Computed values

When Ta2O3(SeO4)2 in R-3m is calculated with DFT-HSE06, the calculated single-layer band gap is 4.47 eV.

We ran DFT-r2SCAN on the (101) surface of La14MgIn in P4/mmm (ending in La7In over La7Mg) and found that its work function Φ is 3.15 eV.